CrHf2Mn (Fm-3m), -3% uniaxial strain along [111], other dimensions held
functional: DFT-LDA
density of states N(E) averaged over approximately EF ± 0.2 eV: 1.451 states/eV per atom
average Fermi velocity: 3.507 10⁵ m/s
spin polarization around the Fermi energy: -33.09 %
maximum atom-resolved spin moment: 1.074 μ_B

Mg2Mn3S2Te3 (R3m)
functional: r²SCAN
total magnetic moment per atom: 1.50 μ_B/atom

GeMn16Sn (C2/m), +3.6% uniaxial strain along [010], other dimensions held
functional: HSE
strain energy: 17.05 meV/atom
uniaxial stress (tension positive): 12.72 GPa

CrIr2 (Cmcm)
functional: SevenNet-0 (machine-learned potential)
GH: 55.85 GPa
VRH Young's modulus: 157.6 GPa
Poisson's ratio (Voigt–Reuss–Hill average): 0.411
aggregate compressional wave velocity VP: 4.581 km/s
polycrystalline shear wave velocity: 1.779 km/s
Debye temperature from elastic wave velocities: 251.0 K